| Compound | Symmetry | Theory | r2SCAN Sommerfeld coefficient [mJ/(mol K²)] |
|---|---|---|---|
| Zr4Zn2O | C2/m | r2SCAN with the coupling to phonons | 26.49 |
| Sn2Te3 | P-3m1 | r2SCAN with the coupling to phonons | 9.34 |